[r²SCAN+rVV10] In5GaAsPSb4 (Cm), +1% uniaxial strain along [100]: energy relative to the unstrained cell = 0.483 meV/atom, uniaxial stress, positive in tension = 0.509 GPa
[HSE06+BSE] Ta2O5 (Pmmn), +1.6% biaxial strain in the (100) plane: binding energy of the lowest direct exciton = 0.823 eV, refractive index at 589 nm with excitons = 2.206 [measured: unstrained Ta2O5 (phase not stated): refractive index 2.24 (single crystal, at 514.5 nm)]
[r2SCAN] CaLaPdZn2 (Imm2), +1.2% biaxial strain in the (100) plane: volume = 22.8 Å³ per atom
[MACE-MPA-0 (machine-learned potential)] Ba2Ca8ZnCd (I4/mmm): shear modulus (Hill average) = 9.85 GPa, Young's modulus (Hill average) = 24.75 GPa, highest zone-centre vibration of the computed cell = 151.5 cm⁻¹, energy of mixing from BaCa4Zn and BaCa4Cd in the P4/mmm structure = 2.864 meV/atom, Poisson's ratio (Hill average) = 0.257, longitudinal speed of sound in a polycrystal = 3.358 km/s